Simulation summary

DFT (PBEsol) predicts that a Tl(In) center in FePd₆In (P4/mmm) (1/4 substitution) has a unit-cell parameter a of 3.912 angstrom, a unit-cell parameter c of 7.773 angstrom, a doped-site bond distance d_avg, averaged over the 12 nearest neighbours of 2.824 angstrom and a change in average atomic volume of 0.431 %.
DFT (r2SCAN) gives a Sn(Ge) center in FeSi-type RuGe (1/16 substitution) a unit-cell parameter a of 4.877 angstrom, a doped-site bond distance d_avg, averaged over the 13 nearest neighbours of 2.853 angstrom and a change in average atomic volume of 1.397 %.
DFT (r2SCAN) predicts that CaPb₂SnTe₄ (P2/m) has a unit-cell parameter a of 7.924 angstrom, a b lattice parameter of 4.568 angstrom and a unit-cell parameter c of 7.927 angstrom.
hybrid DFT (HSE06) gives an Y(Bi) center in rhombohedral perovskite BiAlO₃ (12.5% Y doping) a unit-cell parameter a of 5.345 angstrom, a unit-cell parameter c of 13.27 angstrom, a doped-site bond distance d_avg, averaged over the 6 nearest neighbours of 2.361 angstrom and a change in average atomic volume of -1.625 %.
DFT (r2SCAN) predicts that Sn substituting for Si in Ba2Pt5Si (I4mm) (1 in 4) has a unit-cell parameter a of 5.934 angstrom, a unit-cell parameter c of 10.63 angstrom, a doped-site bond distance d_avg, averaged over the 5 nearest neighbours of 2.661 angstrom and a change in average atomic volume of 2.749 %.
DFT (r2SCAN) gives a Pb(Si) center (3-fold site) in Sc₂FeSi₂ (C2/m) (1/12 substitution) a unit-cell parameter a of 9.946 angstrom, a b lattice parameter of 4.022 angstrom, a unit-cell parameter c of 9.442 angstrom, a doped-site bond distance d_avg, averaged over the 3 nearest neighbours of 2.542 angstrom and a change in average atomic volume of 3.140 %.
DFT (r2SCAN) gives Si substituting for Al (site 1 of 2) in RuNiCu2Al4 (Amm2) (1 in 16) a unit-cell parameter a of 3.016 angstrom, a b lattice parameter of 5.749 angstrom, a unit-cell parameter c of 11.65 angstrom, a doped-site bond distance d_avg, averaged over the 14 nearest neighbours of 2.687 angstrom and a change in average atomic volume of -0.480 %.
DFT (r2SCAN) predicts that La4P3F (Cmmm) has a unit-cell parameter a of 8.370 angstrom, a b lattice parameter of 11.76 angstrom and a unit-cell parameter c of 4.200 angstrom.
DFT (r2SCAN) predicts that Sc substituting for Pa in Pa (I4/mmm) (1 in 32) has a unit-cell parameter a of 3.922 angstrom, a unit-cell parameter c of 3.173 angstrom, a doped-site bond distance d_avg, averaged over the 10 nearest neighbours of 3.210 angstrom and a change in average atomic volume of -0.181 %.
DFT (r2SCAN) predicts that a Hf(Nb) center (next to 8 Mn and 6 Nb) in Nb₃Mn₂Ru (P4/mmm) (1/12 substitution) has a unit-cell parameter a of 3.091 angstrom, a unit-cell parameter c of 9.312 angstrom, a doped-site bond distance d_avg, averaged over the 14 nearest neighbours of 2.860 angstrom and a change in average atomic volume of 0.700 %.
DFT (r2SCAN) predicts that a Si(Ge) center in MnGaGe (P4/nmm) (1/8 substitution) (remark: doubtful: the cells may be in different spin or electronic states, so their differences needn't come from the stated change) has a unit-cell parameter a of 3.909 angstrom, a unit-cell parameter c of 5.886 angstrom, a doped-site bond distance d_avg, averaged over the 9 nearest neighbours of 2.603 angstrom and a change in average atomic volume of -6.327 %.
DFT (r2SCAN) predicts that a Zr(Ti) center (13-fold site) in Ti₄MnCu (P4/mmm) (1/16 substitution) has a unit-cell parameter a of 2.995 angstrom, a unit-cell parameter c of 10.05 angstrom, a doped-site bond distance d_avg, averaged over the 13 nearest neighbours of 2.852 angstrom and a change in average atomic volume of 1.592 %.
DFT (r2SCAN) predicts that an O(C) center (site 2 of 4) in Hf₅Ti₂C₇ (P1̄) (1/14 substitution) has a unit-cell parameter a of 3.225 angstrom, a b lattice parameter of 7.208 angstrom, a unit-cell parameter c of 7.880 angstrom, a doped-site bond distance d_avg, averaged over the 6 nearest neighbours of 2.347 angstrom and a change in average atomic volume of -0.283 %.
DFT (r2SCAN) gives a Zr(Nb) center (3-fold site) in hexagonal perovskite Ba₅Nb₄O₁₅ (1/4 substitution) a unit-cell parameter a of 5.829 angstrom, a unit-cell parameter c of 11.95 angstrom, a doped-site bond distance d_avg, averaged over the 3 nearest neighbours of 1.993 angstrom and a change in average atomic volume of 1.824 %.
DFT (r2SCAN) predicts that BaSbAsO₆ (P312) has a unit-cell parameter a of 5.119 angstrom, a unit-cell parameter c of 5.829 angstrom, a crystal density of 5.399 g/cm^3, a mean NN distance of 1.961 angstrom and a minimum nearest-neighbour distance of 1.852 angstrom.
DFT (r2SCAN) gives a Ni(Fe) center in FeRh₄ (I4/mmm) (1/5 substitution) (remark: not the ground state) a unit-cell parameter a of 2.701 angstrom, a unit-cell parameter c of 18.46 angstrom, a doped-site bond distance d_avg, averaged over the 12 nearest neighbours of 2.609 angstrom and a change in average atomic volume of -0.423 %.
DFT (PBEsol) predicts that a Ba(Sr) center in strontium aluminum niobate (Sr₂AlNbO₆) (Fm3̄m) (1/8 substitution) has a unit-cell parameter a of 7.787 angstrom, a doped-site bond distance d_avg, averaged over the 12 nearest neighbours of 2.785 angstrom and a change in average atomic volume of 0.847 %.
DFT (r2SCAN) gives murdochite-type Mg₆MnO₈ a unit-cell parameter a of 8.363 angstrom. As measured, Mg6MnO8 (Fm-3m) has a = 8.381 Å (ordered defect rock salt, cubic).
r2SCAN+D3(BJ) predicts that a N(O) center (site 2 of 3) in GeS₂O₈ (C2/m) (1/24 substitution) has a unit-cell parameter a of 9.344 angstrom, a b lattice parameter of 6.717 angstrom, a unit-cell parameter c of 4.457 angstrom, an average distance from the impurity site to its closest neighbour of 1.518 angstrom and a change in average atomic volume of 0.551 %.
DFT (r2SCAN) gives In₃Al₃As₄Sb₂ (Cm) a unit-cell parameter a of 15.86 angstrom, a b lattice parameter of 4.260 angstrom and a unit-cell parameter c of 10.22 angstrom.
DFT (PBEsol) gives Ca₃RhZn₃ (P1̄) a unit-cell parameter a of 4.130 angstrom, a b lattice parameter of 5.736 angstrom and a unit-cell parameter c of 14.54 angstrom.
DFT (r2SCAN) gives Zn substituting for Li in LiVN2 (I-42d) (1 in 8) a unit-cell parameter a of 4.593 angstrom, a unit-cell parameter c of 8.485 angstrom, a doped-site bond distance d_avg, averaged over the 4 nearest neighbours of 2.040 angstrom and a change in average atomic volume of -0.446 %.
DFT (r2SCAN) predicts that a K(Cs) center in Cs₂AgAuTe₂ (P6̄m2) (1/8 substitution) has a unit-cell parameter a of 4.790 angstrom, a unit-cell parameter c of 11.11 angstrom, a doped-site bond distance d_avg, averaged over the 12 nearest neighbours of 3.877 angstrom and a change in average atomic volume of -1.498 %.
DFT (r2SCAN) gives Mg₃Ru₂Ga₃ (P6̄2m) a unit-cell parameter a of 7.077 angstrom and a unit-cell parameter c of 3.011 angstrom.
DFT (r2SCAN) predicts that a Sb(Au) center in L12 AuCu₃ (Pm3̄m) (1/8 substitution) has a unit-cell parameter a of 3.751 angstrom, a doped-site bond distance d_avg, averaged over the 12 nearest neighbours of 2.684 angstrom and a change in average atomic volume of 1.408 %.
DFT (r2SCAN) gives ScAgSe₂ (R3m) a unit-cell parameter a of 3.924 angstrom and a unit-cell parameter c of 21.40 angstrom.
DFT (r2SCAN) gives HfAuN (R-3m) a unit-cell parameter a of 3.542 angstrom and a unit-cell parameter c of 27.03 angstrom.
DFT (r2SCAN) predicts that a Ga(Si) center in Cs₂SiH₆ (Fm3̄m) (1/8 substitution) has a unit-cell parameter a of 8.555 angstrom and a change in average atomic volume of 1.132 %.
DFT (r2SCAN) gives Mg2InAl3O8 (C2/m) a unit-cell parameter a of 10.09 angstrom, a b lattice parameter of 5.771 angstrom and a unit-cell parameter c of 5.928 angstrom.
DFT (r2SCAN) gives Co₃Al₂Si (P4/mmm) a unit-cell parameter a of 2.792 angstrom, a unit-cell parameter c of 8.480 angstrom, a crystal density of 6.503 g/cm^3, a mean NN distance of 2.400 angstrom and a minimum nearest-neighbour distance of 2.364 angstrom.
DFT (PBEsol) predicts that In3GaO6 (R-3) has a unit-cell parameter a of 8.941 angstrom and a unit-cell parameter c of 10.61 angstrom.
DFT (r2SCAN) predicts that RbKMgH₄ (I4mm) has a unit-cell parameter a of 4.080 angstrom and a unit-cell parameter c of 13.91 angstrom.